We ran optB88-vdW on LaAg [Pm-3m] (on the lattice of LaIn) (remark: without LO-TO splitting) and found that its maximum zone-center phonon frequency (no LO-TO splitting) is 77 cm⁻¹.
When GaP2 [Pa-3] is calculated with DFT (r2SCAN), the ρ(300 K) is 22 μΩ-cm.
We ran DFT (r2SCAN) on Zr₂GaSb₃ [P-4m2] (+3.6% shear strain between [100] and [001]) (remark: without LO-TO splitting) and found that its maximum zone-center phonon frequency (no LO-TO splitting) is 203 cm⁻¹.
When HfPtPdCu [I-4m2] is calculated with DFT (r2SCAN), the computed electronic band gap is 0.0 eV.
We ran DFT (r2SCAN) on tetragonal BaO₂ [I4/mmm] (-4.5% biaxial strain in the (110) plane) and found that its frequency of the lowest Γ-point optical mode (negative values denote imaginary frequencies) is 111.4 cm⁻¹.
When Cs₂K₂OCl₂ [I4/mmm] is calculated with DFT (r2SCAN), the electron effective mass is 0.45 m_0.
We ran PET-OMat-S (machine-learned potential) on CuNb5 [Cmmm] and found that its bulk modulus B0 is 159 GPa.
We ran rVV10 on BiSbSTeSe [Cm] (+2% biaxial strain in the (100) plane) and found that its frequency of the lowest Γ-point optical mode (negative values denote imaginary frequencies) is -39.58 cm⁻¹.
When Sc₂S₂Se [Immm] (+1% uniaxial strain along [001]) is calculated with DFT-PBEsol, the average volume per atom is 22 Å3/atom.
We ran SCAN on CaGeN [P4/nmm] and found that its mean density of states in a window of roughly ±0.2 eV centred on EF is 0.163 states/eV per atom.
When BaSrCdB₂O₆ [Cm] is calculated with vdW-DF-C09 (remark: doubtful), the hole effective mass (harmonic mean over directions) is 1.454 m_0.
When Pb₄CdSnS₆ [P-3m1] is calculated with B1WC, the computed direct band gap is 0.906 eV.